Simulation summary

formula; space group; case; method; bulk elastic modulus [GPa]; measured
orthorhombic MgPdO₂; Pmna, No. 53; -; SevenNet-0 (machine-learned potential); 120; -
monoclinic ScCu₂GaO₄; C2/m, No. 12; -; MACE-MPA-0 (machine-learned potential); 137; -
monoclinic Sc₂InAl₃N₆; Cm, No. 8; -; PET-OMat-S (machine-learned potential); 188; -
orthorhombic InAlAsSb; Pmm2, No. 25; -; PBE+D3(BJ); 54; -
tetragonal NiSe; P4₂/mmc, No. 131; -; PET-OMat-S (machine-learned potential); 83; -
orthorhombic Al₄PAs₃; Pmm2, No. 25; -; GFN1-xTB (tight binding); 68; -
Hf3ZrN4; Cmmm; on the lattice of Hf3TiN4; r2SCAN+D3(BJ)-ATM; 345; -
cubic ZrO₂; Fm3̄m, No. 225; -; DFT (LDA); 271; ZrO2 (cubic, Fm-3m): bulk modulus = 239 GPa (film, nanostructure, nanocrystalline, 5-10 nm grains, stabilizer-free, derived from indentation, nanoindentation)